Crystal; Symmetry; Method; Result
Zr6Ru7Al16; Fm-3m; r²SCAN; "log moment slope with log volume 0.53; hydrostatic bulk modulus 157 GPa"
RbAg2FeV2O8; P-3; r2SCAN+U; "elastic constant (C11) 166 GPa; elastic constant (C12) 81.2 GPa; elastic constant (C13) 70.8 GPa; elastic constant (C33) 109 GPa; elastic constant (C44) 33.0 GPa; elastic constant (C14) -5.9 GPa"
AuGa5Te8; P-42m; r2SCAN+rVV10; mean electron mass 0.22 electron masses
ordered K1.5Na0.5USe3; C2/m; r2SCAN+rVV10; "field gradient Vzz (Na) 0.28 ×10²¹ V/m²; field gradient's asymmetry (Na) 0.24; quadrupole coupling size (Na) 0.695 MHz; highest NQR line (Na) 0.351 MHz"
Al(SeO4)F; C2/c; r²SCAN; "electrons per atom (filled shells, Al 3p) 0.7; band centre from the valence band top (filled shells, Al 3p) -5.34 eV; electrons per atom (filled shells, Se 4p) 1.4; band centre from the valence band top (filled shells, Se 4p) -5.76 eV; electrons per atom (filled shells, O 2p) 4.9; band centre from the valence band top (filled shells, O 2p) -2.44 eV"
ZrV2B6; P6/mmm; r²SCAN; "mean Bader charge (Zr) 1.68 e; mean Bader charge (V) 1.29 e; mean Bader charge (B) -0.71 e"
Sr5Se7; P-1; r2SCAN+rVV10; "electron density of states mass 2.2 m_e; effective density of conduction states at 300 K 8e+19 per cm³; distance to the next conduction band 0.95 eV; hole mass 1.7 m_e; hole density of states mass 3.8 m_e; effective density of valence states at 300 K 1.9e+20 per cm³"
SnSbF5; Cc; r²SCAN; "electron mass (along c) 0.80 m_e; electron mass (along b) 1.1 m_e"